Q: What does r2SCAN give for a Ge dopant on an Al site (site 3 of 5) in InAl<sub>5</sub>N<sub>4</sub>P<sub>2</sub> in Cm, no. 8 (sublattice concentration 1/15)?
A: The mean density of states in a window of roughly ±0.4 eV centred on E<sub>F</sub> is 0.055 states/eV per atom.

Q: What does HSE06 give for a film, in (110) orientation, of K<sub>2</sub>CuO<sub>2</sub> (approximately 11 Å thick, indexed in the unit cell of the ordered structure) (remark: doubtful)?
A: The electron affinity (EA) is 3.0 eV.

Task: estimate the PBEsol result for a Pt dopant on a Cr site (site 2 of 3) in Cr<sub>2</sub>Se<sub>3</sub> in P-31c, no. 163 (sublattice concentration 1/16).
Answer: mean density of states in a window of roughly ±0.4 eV centred on E<sub>F</sub> 0.429 states/eV per atom, DOS spin polarization near E<sub>F</sub> 55.48 %, net magnetic moment of the simulation cell (spin only) 43.65 μ_B and largest on-site spin moment 2.958 μ_B

Q: What does vdW-DF2 give for a nanosheet of Y<sub>2</sub>GeCl<sub>2</sub> in R-3m, no. 166 (1-layer-thick film)?
A: The cleaving energy is 0.2 J/m^2.

Q: What does HSE12 give for a film, in (111) orientation, of Cr<sub>2</sub>Pt<sub>6</sub>B (approximately 14 Å thick, indexed in the unit cell of the ordered structure)?
A: The net magnetization is 0.8 μB/atom.

Task: estimate the HISS result for a (100) slab of Mo<sub>5</sub>Ag in P2/m, no. 10 (5.3 Å thick film).
Answer: calculated bandgap energy 0.0 eV

Q: What does r2SCAN+rVV10 give for a Co dopant on a Mn site in MnPd<sub>5</sub>S in P4/mmm, no. 123 (sublattice concentration 1/4)?
A: The mean density of states in a window of roughly ±0.4 eV centred on E<sub>F</sub> is 0.402 states/eV per atom, the DOS spin polarization near E<sub>F</sub> is 4.74 %, the net magnetic moment of the simulation cell (spin only) is 18.03 μ_B and the largest on-site spin moment is 4.393 μ_B.

Q: What does r2SCAN give for neutral H in an interstitial position in Zr<sub>6</sub>B<sub>2</sub>CS<sub>3</sub> in P-1, no. 2 (36-atom host supercell)?
A: The largest displacement magnitude among host-lattice atoms is 0.067 Å.